Calculated properties

Crystal  Space group  Functional  Remark  In3AsSb2–In3AsP2 mixing energy (Cmc21 endmembers as reference) [meV per atom]
In3AsSbP  Cmc21  PBE  doubtful: the cell and its end members may not have kept one structure  16.71